dissociative ionization of gas-phase ZrCl(OH) by electron impact to give Zr(OH)⁺ + Cl + 2e⁻ by CCSD(T)//ωB97X-D3(BJ) (remark: not checked against measurements; a ground state's spin is unsure) -> thermochemical threshold energy at 0 K 11.38 eV
fcc-Cu(111)/bcc-Ta(110) (2 ML)/fcc-Cu(111) junction, listed from the bottom up, matched at 14:10:14 surface cells, strained by up to 2.1%, each crystal's close-packed rows turned from the last one's by 9° then 9°, the two leads twinned by PBEsol + Landauer transport (remark: the same calculation in r2SCAN missed its lab check on sharp joins of pure metals; an idealized interface) -> specific resistance 1.44 fΩ m², mean electron reflection probability 61.6 %, Landauer conductance per area 0.4282 ×10¹⁵ S/m²
C (Fd-3m), interstitial Al, charge +2, 1 unpaired electron, no free-carrier scattering, 1e20 defects/cm³ by PBEsol (partly with r2SCAN force constants) + T-matrix and Boltzmann transport (remark: the same calculation in r2SCAN missed its lab check on dopants that give free carriers; leaves out scattering by the defect's spin or reorientation; from a small supercell, whose images affect the defect strongly) -> lattice thermal conductivity at 300 K (free paths limited by boundaries to 20 nm) 56.5 W/(m K), lattice thermal conductivity at 300 K (free paths limited by boundaries to 100 nm) 129 W/(m K), lattice thermal conductivity at 300 K (free paths limited by boundaries to 1000 nm) 234 W/(m K)
bixbyite-type Y2O3(111) with 0.5 HCl per nm² adsorbed on the clean surface, reaction HCl(g) → HCl(surface, split or whole), 1.94 nm² cell by r2SCAN+rVV10 (remark: not checked against measurements) -> mean reaction energy (from zero up to this coverage) -3.53 eV
Mo(110), with half a layer of O in threefold hollows (2×1), C atom (bonded to 2 H and 2 C; 1.9 Å above the adsorbate-free surface's top heavy atom) of intact adsorbed 3-hexyne, coverage 0.89 per nm² by PBEsol ΔSCF on r2SCAN+rVV10 geometries (remark: not checked against measurements; a bond of the surface opens) -> core-level C 1s binding-energy shift (relative to C bonded to 2 H and 2 C in gaseous hexyne, after adding the adsorbate-free surface's work function) -1.73 eV
dissociation step *Co(PF3)4 → *Co(PF3)3 + *PF3 on the (100) facet of CoSi terminated by both Co and Si by r2SCAN+rVV10//rev-vdW-DF2 (remark: this method puts whole depositions too far uphill; the slab's lower magnetic state isn't used) -> reaction energy (each species adsorbed separately) -2.76 eV
InGaZnO4 (P2/m), S on O's site, with its cations ordered, on the O site with 1 Ga + 3 In neighbours at a mean 2.15 Å, net spin 1 μB at charge +1 and 0 μB at charge 0, in a metastable form at charge +1 by r2SCAN (remark: one charge is never the lowest (negative U); one charge would lose its carrier to a band; such values missed their lab check) -> effective phonon energy (charge +1, along the +1/0 configuration coordinate) 19 meV, relaxation energy (charge 0, from the geometry of charge +1) 0.42 eV, Huang Rhys factor (charge 0, from the geometry of charge +1) 9.4, effective phonon energy (charge 0, along the +1/0 configuration coordinate) 28 meV, emission width at 0 K (electron capture at charge +1) 0.37 eV
the gas-phase reaction InH2(SiMe3) → InH2 + SiMe3 by PBE0-D3(BJ) (remark: not checked against measurements) -> bond dissociation enthalpy at 298 K 250.6 kJ/mol, reaction entropy at 298 K and 1 bar 140 J/(mol K)
Al(CH3)3 adsorbed on Rh(111) by r2SCAN+rVV10//rev-vdW-DF2 (remark: the same calculation in rev-vdW-DF2 missed its lab check on binding energies; the slab's lower magnetic state isn't used) -> harmonic free energy of adsorption at 10 Pa (200 °C) -1.28 eV, harmonic free energy of adsorption at 10 Pa (300 °C) -1.01 eV, harmonic free energy of adsorption at 10 Pa (400 °C) -0.73 eV
free pair of neutral sodium and potassium atoms, lowest electronic state found, classical scattering by the repulsive part of the potential, by centre-of-mass energy by scalar-relativistic r2SCAN (remark: not checked against measurements) -> momentum-transfer cross section (at 100 eV) 2.93 Å², momentum-transfer cross section (at 300 eV) 1.49 Å², momentum-transfer cross section (at 1000 eV) 0.682 Å², momentum-transfer cross section (at 3000 eV) 0.277 Å²
pristine am-Al2O3 surface, surface Al atom (bonded to 4 O; 1.8 Å below the surface's top heavy atom; one of 9 alike) by HSE06 ΔSCF on r2SCAN+rVV10 geometries (remark: one small patch, and a learned potential made the glass) -> core-level Al 2p3/2 binding-energy shift (relative to the substrate's own line) 0.05 eV
organosilica glass (SiCOH) with equimolar CH3 and Si (model composition Si22C22O33H66), one triplet O2 molecule, at one cell's bottleneck, centred 1.5 Å from the nearest atom of the undisturbed glass, closest contact O to H 2.47 Å by r2SCAN+rVV10 (remark: the glass is a bond-switching model; the search can miss sites where the gas takes an electron or reacts; the gas only turns or shifts at the saddle; the top is approximate, as no saddle converged) -> length of the hop over the barrier 0.1 Å, largest net move of an atom of the glass in the hop over the barrier 0.3 Å, barrier of that single hop from its shallower side (at coarser settings) 0.02 eV, barrier of that single hop from its deeper side (at coarser settings) 0.03 eV
clean NiSi(010) slab (Miller indices referred to the Pnma cell with b shortest), surface Ni atom (bonded to 4 Si, and to Cl of the adsorbate; 0.2 Å above the adsorbate-free surface's top heavy atom) beside reacted SiMe2Cl2 (split into C2H6ClSi (on Ni and Si) and Cl (on Si)), coverage 0.89 per nm² by RPBE ΔSCF on r2SCAN+rVV10 geometries (remark: its lab check passed, but had no case like this; the thin slab distorts; the surface is metastable, as it has a lower form; other products may be lower) -> core-level Ni 2p3/2 binding-energy shift (relative to the substrate's own line) -0.89 eV
BN (F-43m), Si on N's site, charge -1, no free-carrier scattering, 1e20 defects/cm³ by PBEsol (partly with r2SCAN force constants) + T-matrix and Boltzmann transport (remark: the same calculation in r2SCAN missed its lab check on dopants that give free carriers; the defect's scattering is probably a little low) -> mean phonon-defect scattering rate from the force-constant change alone (3 THz) 0.051 ns⁻¹, mean phonon-defect scattering rate from the force-constant change alone (4 THz) 0.17 ns⁻¹, mean phonon-defect scattering rate from the force-constant change alone (6 THz) 0.94 ns⁻¹, mean phonon-defect scattering rate from the force-constant change alone (8 THz) 3.5 ns⁻¹, mean phonon-defect scattering rate from the force-constant change alone (12 THz) 31 ns⁻¹, mean phonon-defect scattering rate from the force-constant change alone (16 THz) 120 ns⁻¹
O adatoms on the Ni-terminated (100) surface of δ-Ni2Si (axes b < a < c), 1.05 nm² cell by optB88-vdW//rev-vdW-DF2 (remark: not checked against measurements; the surface itself rearranges) -> mean formation energy per adsorbate (7.6 per nm², against O2(g)) -2.58 eV, mean formation energy per adsorbate (9.6 per nm², against O2(g)) -2.55 eV
nitrogen substituting for sulfur in a free-standing 2H Janus MoSSe single layer by HSE06 (remark: a charge is only barely stable) -> highest stable charge 1 e, lowest stable charge -1 e
gas-phase reaction Si(NMe2)3(NiPr2) → Si(NMe2)3 + NiPr2 by ωB97M-V//PBE0-D3(BJ) (remark: not checked against measurements) -> bond dissociation enthalpy at 298 K 404.5 kJ/mol, Gibbs energy of reaction at 298 K and 1 bar 331 kJ/mol, Gibbs energy of reaction at 500 K and 1 bar 283 kJ/mol, Gibbs energy of reaction at 700 K and 1 bar 236 kJ/mol
gaseous InH2(NHtBu), name: (tert-butylamido)dihydridoindium by binary-encounter-Bethe (BEB) theory on Hartree-Fock orbitals with an ωB97M-V threshold (remark: not checked against measurements) -> total electron-impact ionization cross section at 10 eV 0.324 Å², total electron-impact ionization cross section at 12 eV 0.853 Å², total electron-impact ionization cross section at 15 eV 2.47 Å², total electron-impact ionization cross section at 20 eV 6.33 Å², total electron-impact ionization cross section at 30 eV 11.9 Å², total electron-impact ionization cross section at 50 eV 16.7 Å²
palladium cadmium selenide Pd5CdSe (P4/mmm), r2SCAN structure by LAK + Boltzmann transport with a constant mean free path (remark: the same calculation in r2SCAN missed its lab check) -> apparent carrier density from the size of the mean Hall coefficient at 295 K 3.33 ×10²² cm⁻³, Hall mobility at 295 K per nm of mean free path 0.796 cm²/(V s)
InGaZnO4:Ti (R3m, 25% substitution on the Ga site, [Ti] = 3.1×10²¹ cm⁻³), crystal with Ga and Zn in separate layers, periodic array of neutral dopants, at the undoped r2SCAN lattice, no spin-orbit coupling by LAK on r2SCAN geometries (remark: the same calculation in HSE06 missed its lab check; dopant states pin the Fermi level, so the carrier count is an estimate) -> optical effective mass along c (undoped host with as many electrons in rigid bands) 0.788 m_e, optical effective mass perpendicular to c (undoped host with as many electrons in rigid bands) 0.480 m_e
AlMe2Cl adsorbed on AlN(0001), with NH2 on three in four of the top Al atoms and NH3 on the rest, coverage 1.00 per nm², intact by HSE06-D3//r2SCAN+rVV10 (remark: not checked against measurements; the slab has an unscreened polarization field; counts from the monomer, though the vapour can be largely dimers) -> adsorption energy (negative if bound) -1.47 eV
Cl-loss channel forming AlClBr⁻ in DEA to gaseous AlCl2Br by ωB97M-V//ωB97X-D3(BJ) (remark: not checked against measurements) -> thermochemical threshold energy at 0 K 2.46 eV
otherwise hydrogen-covered germanium (110) face, band of the S-H stretch of SH bonded to Ge (one mode per cell) at the reacting site after the step H2S(g) → SH* + H* (at two bonded surface atoms (bare Ge and bare Ge)), 1.4 nm² cell by rev-vdW-DF2 (remark: the product may have lower forms) -> mean length of the stretching bonds 1.358 Å
diamond cubic Si (Fd-3m), Au substitutional, net spin 2 μB at charge +1 and 1 μB at charge 0 by r2SCAN (remark: the spin is unsure; a lower electronic state was found; other motions may carry the capture; such barriers missed their lab check, and real ones can be far lower) -> Marcus capture barrier (electron capture at charge +1) 0.91 eV
gas-phase reaction Al(nBu)Cl2 → AlHCl2 + C4H8, C4H8: 1-butene by PBE0-D3(BJ) (remark: not checked against measurements) -> reaction enthalpy at 298 K 142.3 kJ/mol, reaction entropy at 298 K and 1 bar 168 J/(mol K)
amorphous HfO2 film with TiN(001) top and bottom electrodes and 5.2 × 10¹⁴ cm⁻² of extra oxygen, Hf atom (bonded to 6 O at 2.00 to 2.31 Å and 1 F at 2.08 Å; bonded to the added F; 3.2 Å into the amorphous HfO2 from the electrode's outer plane) at interstitial F (2.5 Å into the amorphous HfO2 from the electrode's outer plane) in a stack by PBEsol ΔSCF on r2SCAN geometries (remark: atoms' shifts narrowly missed their lab check; one small model of the interface; the stack has a lower, rebuilt form; includes a wider rearrangement of the stack; atoms move off their sites; the oxide's binding energies are probably too high) -> difference of the Hf 4f binding energy from that of gaseous HfF4 (the solid's counted from the Fermi level, and the gas's from the vacuum level) -8.92 eV
Ir(111) (clean surface), surface Ir atom (bonded to H and 9 Ir; level with the adsorbate-free surface's top heavy atom; one of 2 alike) beside reacted SiH3Cl (split into ClSi (on Ir) and 3 × H (on Ir)), coverage 0.98 per nm² by r2SCAN+rVV10 (remark: other products may be lower) -> bond length Ir-H 1.92 Å, shortest bond length Ir-Ir 2.64 Å, longest bond length Ir-Ir 2.78 Å
a-WO3 with 4.1 OH/nm² (W native oxide model), reaction [C4H12NSi]H* + Hf(NMe2)4 → [C4H12NSi]Hf(NMe2)3* + HNMe2 (Hf(NMe2)4 = tetrakis(dimethylamido)hafnium) at a full inhibitor layer of bis(dimethylamino)dimethylsilane (bound by SiMe2(NMe2)2 + 2 H* → SiC4H13N* + C2H7N; 2.0 per nm²), 1.46 nm² cell, gas at 10 Pa by transition-state theory on optB88-vdW//r2SCAN+rVV10 (remark: not checked against measurements; a structure isn't fully relaxed; from a constrained structure, not a true saddle; one patch of a glass that a learned potential made; the reference layer relaxed to a lower form; with estimated vibrations) -> Arrhenius activation energy of the reaction from the adsorbed state (250 °C) 1.53 eV, log10 of the rate constant of the reaction from the adsorbed state in s⁻¹ (250 °C) -5.2
amorphous HfO2 with 6.7 OH per nm², reaction [C4H10O3P]* + Ru(tmm)(CO)3 → [C4H10O3P]Ru(tmm)(CO)2* + CO (Ru(tmm)(CO)3 = tricarbonyl(trimethylenemethane)ruthenium) at a full inhibitor layer of butylphosphonic acid (bound by BuPO3H2 + OH* → PC4H10O3* + H2O; 3.3 per nm²), less one molecule per cell,, 1.19 nm² cell by rev-vdW-DF2//r2SCAN+rVV10 (remark: not checked against measurements; an unconfirmed saddle; one patch of a glass that a learned potential made) -> transition-state energy (relative to the separated reactants) 1.09 eV, activation barrier (from the adsorbed state) 1.84 eV
m-phase ZrO2 (P21/c) containing lanthanum at 3.12% and niobium at 3.12% of all cations, stress-free, one quasi-random Zr30LaNbO64 cell by HSE06 on r2SCAN+rVV10 geometries (remark: not checked against measurements) -> highest filled level relative to the polar Pca21 phase's (aligned at the anions) -0.04 eV, lowest empty level relative to the polar Pca21 phase's (aligned at the anions) -0.08 eV
extra In atom in low-density amorphous SiO2, Fermi level at mid-gap by r2SCAN+rVV10 on r2SCAN geometries (remark: not checked against measurements; the glass is a bond-switching model) -> most stable charge state 1 e
reaction TiF4* + Si* → TiF3* + SiF* on Si-terminated C49-TiSi2(021) (axes a < c < b) by harmonic transition-state theory on optB88-vdW//rev-vdW-DF2 (remark: the same calculation in rev-vdW-DF2 missed its lab check on barriers; the surface itself rearranges; DFT didn't follow the whole path) -> log10 of the backward rate constant in s⁻¹ (300 °C, per site at unit coverages) 2.5